RbPuO(AsO4) [C2/c] by r2SCAN+U → field gradient Vzz (Rb) -5.65 ×10²¹ V/m², field gradient's asymmetry (Rb) 0.63, quadrupole coupling size (Rb) 18.2 MHz, highest NQR line (Rb) 9.71 MHz, field gradient Vzz (As) -1.09 ×10²¹ V/m², field gradient's asymmetry (As) 0.78
Ti4Mo2C3Sb3 [C2/c] by r²SCAN → field gradient Vzz (Mo) -1.45 ×10²¹ V/m², field gradient's asymmetry (Mo) 0.65, quadrupole coupling size (Mo) 0.771 MHz, highest NQR line (Mo) 0.216 MHz